Simulation summary

| crystal | symmetry | system | method | remark | result | lab value |
|---|---|---|---|---|---|---|
| SnGe$_{3}$P$_{4}$ | Pm | - | HSE06+D3(BJ) | doubtful: it includes the strain energy of another functional's geometry | energy relative to the ordered C2/m structure 5.255 meV per atom | - |
| InBiSb$_{2}$O$_{8}$ | I-4 | - | HSE | - | average volume per atom 12.6 Å3/atom | - |
| NaICl$_{2}$ | P6$_{3}$/mmc | - | MACE-MPA-0 (machine-learned potential) | without LO-TO splitting | top zone-centre optical mode 327 cm⁻¹ | - |
| NbCr2Se5S | Cm | +0.5% uniaxial strain along [010] | PBEsol+DMFT | - | maximum PM-phase persistent d-shell moment 2.786 Bohr magnetons; largest unscreened (instantaneous) d-shell local moment 3.119 Bohr magnetons | - |
| CrCo$_{3}$S$_{4}$ | P-43m | +2% biaxial strain in the (001) plane | HSE | doubtful: the average over energy may be far from the value at the Fermi level itself, and can even change the other way | density of states within about 0.2 eV of the Fermi energy 0.259 states/eV per atom | - |
| Sb$_{4}$MnSe$_{8}$ | R-3m | +0.8% biaxial strain in the (0001) plane | GGA-PBEsol | - | total magnetic moment per atom 0.29 μ_B/atom | - |
| PdZnO$_{2}$ | R-3m | - | r²SCAN | - | density of states within about 0.2 eV of the Fermi energy 0.661 states/eV per atom; mean carrier speed at the Fermi energy 3.813 10⁵ m/s | - |
| MnAl | Imma | spins ferromagnetic | AM05 | - | density of states within about 0.4 eV of the Fermi energy 0.920 states/eV per atom; spin polarization ratio near the Fermi energy -37.46 %; max. atomic spin moment m$_{s}$ 1.758 Bohr magnetons | MnAl (τ, P4/mmm): ordered moment = 1.94 μB (for Mn) |